Calculated properties

formula; symmetry; system; theory; remark; result
2H-molybdenum disulfide; -; O_S–V_S complex, 2H polytype, at the measured lattice, charge 0, C3v symmetry, local vibrational mode: the highest of 2; HSE06; -; ω_harm 594 1/cm
alpha-quartz SiO2; P3221; C on Si's site next to Hf on Si's site, charge +1, C1 symmetry, local vibrational mode: the highest of 2, mainly a stretch of O-C; r2SCAN; its lab check passed, but had no case like this; "ω_harm 1587 1/cm; harmonic vibrational wavenumber after ¹²C → ¹³C isotopic substitution of the defect's C 1545 1/cm; harmonic wavenumber after ¹⁶O → ¹⁸O isotopic substitution of one oxygen atom 1.25 Å from the defect's carbon 1566 1/cm"
clean Si(001)-2×1; -; "band of the bend of SiH bonded to two Cl and Ge (the higher in wavenumber of 2 such; one mode per cell) at the reacting site after the step SiH2Cl2(g) → SiHCl2* + H* (at neighbouring atoms of two dimers in one row (bare Ge and bare Ge)), 2.4 nm² cell"; rev-vdW-DF2; the product may have lower forms; harmonic vibrational wavenumber ν̃ 741 1/cm
gaseous GaI2; -; name: gallium diiodide; ωB97X-D3(BJ); -; "ω_1 (harmonic, 3 modes in ascending order) 60 1/cm; ω_2 (harmonic, 3 modes in ascending order) 213 1/cm; ω_3 (harmonic, 3 modes in ascending order) 283 1/cm"
hydroxylated α-Al2O3(0001), with 15.3 bridging OH per nm²; -; "band of the bend of OH bonded to two Al (the highest in wavenumber of 3 such; 5 modes per cell) at the reacting site before the step O-H* + MoF6 → O-MoF5* + HF, 1.4 nm² cell"; PBEsol; such values missed their lab check in r2SCAN+rVV10; intensity-weighted mean harmonic frequency 925 1/cm
IGZO (InGaZnO4); No. 10; Si_Ga–Si_Ga complex, Ga and Zn ordered in rows, charge +2, Ci but nearly C2h symmetry, local vibrational mode: the 7th highest of 8; r2SCAN; its lab check passed, but had no case like this; "ω_harm 805 1/cm; harmonic frequency with ³⁰Si replacing ²⁸Si at both Si sites of the defect 801 1/cm"
o-hafnium oxide; No. 29; Si_Hf–H_i complex, charge -1, C1 symmetry, local vibrational mode: the 5th highest of 6, mainly a stretch of O-Si; r2SCAN; its lab check passed, but had no case like this; "ω_harm 844 1/cm; harmonic LVM frequency ω with ³⁰Si instead of ²⁸Si as the defect Si atom 837 1/cm; harmonic wavenumber after ¹⁶O → ¹⁸O isotopic substitution of one oxygen atom 1.66 Å from the defect's silicon 814 1/cm"
hexagonal La2O3; P-3m1; interstitial H next to interstitial H, charge +2, at a 4-fold site of O, C1 but nearly Cs symmetry, local vibrational mode: the highest of 6, shared by the defect's H and H; r2SCAN; -; "ω_harm 3179 1/cm; harmonic vibrational frequency of the doubly deuterated defect (both H → D) 2322 1/cm; harmonic wavenumber after ¹⁶O → ¹⁸O isotopic substitution of one oxygen atom 0.99 Å from the defect's hydrogen 3171 1/cm"
NH2/NH-terminated β-Si3N4(0001) (6.0 NH2 nm⁻², 6.0 NH nm⁻²); -; band of the antisymmetric N-H stretch of weakly hydrogen-bonded NH2 bonded to Si (2 modes per cell) at the reacting site after the step N-H* + Si(nPr)Cl3 → N-Si(nPr)Cl2* + HCl, cell covering 1.5 square nanometres; rev-vdW-DF2; "such values missed their lab check in r2SCAN+rVV10; the product may have lower forms"; intensity-weighted mean harmonic frequency 3493 1/cm
Ge(100)-(2×1):H with one H bonded to each Ge of every dimer; -; gain peak (mostly the symmetric C-H stretch of CH3 bonded to Si) in the infrared difference spectrum (after less before, reacting groups only, field normal to the surface, 20 cm-1 line width) of the step Ge-H* + SiMe3(NMe2) → Ge-SiMe3* + HNMe2, cell covering 1.3 square nanometres; r²SCAN+rVV10; the product may have lower forms; harmonic vibrational wavenumber ν̃ 3006 1/cm
4H-silicon carbide; No. 186; H_i–N_i complex, 4H polytype, charge 0, Cs symmetry, local vibrational mode: the 6th highest of 8; r2SCAN; may lie within the host's longitudinal optical band; "ω_harm 992 1/cm; wavenumber ν̃ in the harmonic approximation (C-13 rather than C-12 at a site 1.09 Å away from the defect's H) 970 1/cm"
GaN(10-10), with one F on each top Ga and one H on each top N; -; band of the bend of NH bonded to three Ga (12 modes per cell), cell covering 1.0 square nanometres; r²SCAN+rVV10; -; "intensity-weighted mean harmonic frequency 982 1/cm; harmonic band position after H → D exchange 747 1/cm"
amorphous Si2N2O with 1.7 NH2, 3.4 OH and 3.4 NH per nm²; -; band of the symmetric Si-N stretch of NH bonded to two Si (one mode per cell), 1.2 nm² cell; rev-vdW-DF2; "such values missed their lab check in r2SCAN+rVV10; one small patch, and a learned potential made the glass; less sure, as it couples to atoms that were held"; harmonic vibrational wavenumber ν̃ 781 1/cm
gaseous CHClI⁻; -; singlet, anion of: chloroiodomethyl radical; ωB97X-D3(BJ); -; "ω_1 (harmonic, 6 modes in ascending order) 168 1/cm; ω_2 (harmonic, 6 modes in ascending order) 417 1/cm; ω_3 (harmonic, 6 modes in ascending order) 554 1/cm; ω_4 (harmonic, 6 modes in ascending order) 962 1/cm; ω_5 (harmonic, 6 modes in ascending order) 1193 1/cm; ω_6 (harmonic, 6 modes in ascending order) 2994 1/cm"
monoclinic gallium oxide; -; V_Ga–H_i complex, charge -1, at a 4-fold site of Ga, Cs symmetry, local vibrational mode: the highest of 2, mainly a stretch of O-H; RPBE at r²SCAN's lattice; -; ω_harm 3488 1/cm
bixbyite In2O3; Ia-3; N on O's site next to a vacancy of In, charge +4, C1 symmetry, local vibrational mode: the highest of 6 found about its light atoms; HSE06 at r²SCAN's lattice; "its lab check passed, but had no case like this; further local modes may be missing"; ω_harm 1574 1/cm